Compound & Case & Theory & Maximum attractive force on the departing O atom [eV/Å] & Oxygen height increase Δh at peak force [Å] & Exit angle relative to the surface normal as the oxygen breaks free [deg] & in-plane E$_k$ of the O recoil as it escapes the surface [eV] & Kinetic energy of the substrate when O clears the surface [eV] & Largest slab-atom displacement at the moment the ejected O comes clear [Å] \\
\hline
initially bare Al(110), then modified (added O: 8.9 per nm²) & recoil ejection of O from the surface, kick along the outward normal to the O atom, which has 2 O-Al bonds to the surface and is outermost, 0.90 nm² cell at 0 K, one trajectory after a recoil of 11.0 eV & r2SCAN molecular dynamics & 5.91 & 0.98 & 40 & 0.36 & 0.92 & 0.58 \\